Calculated properties

Within r2SCAN ΔSCF, an O atom (neighbours Ga at 1.84 Å (which has 4 O), Zn at 1.87 Å (3 O), Zn at 1.90 Å (3 O); 3.25 Å from the defect) at an O vacancy with one H 2.5 Å away (charge -1; as H on metal; the missing O was bonded to 1 In and 2 Zn; the metals nearest to the vacant site are Zn at 1.2 Å, In at 1.9 Å, Zn at 2.8 Å, Ga at 3.1 Å and Ga at 3.4 Å) in a-InGaZnO₄ (low density, 5.24 g/cc) (remark: not checked against measurements; a learned potential made the glass; metals trap two of the electrons, and in HSE06 such forms are almost never as stable as charge +1; without the cell's charged background, about 0.2 eV higher per unit of positive charge) is found to have an O 1s core-level shift (CLS) from the mean O binding energy in the pristine film of 0.81 eV. Within transition-state theory on r2SCAN+rVV10, the Al monomer at an A step (square microfacet) on Re(0001) (remark: this method missed its lab check on barriers; the prefactor is assumed, and may be tenfold off) is found to have a push-out rate per path for descending the step at 25 °C of 45000 s⁻¹, a push-out rate per path for descending the step at 100 °C of 1.7e+06 s⁻¹, a push-out rate per path for descending the step at 250 °C of 1.1e+08 s⁻¹ and a push-out rate per path for descending the step at 400 °C of 1.1e+09 s⁻¹.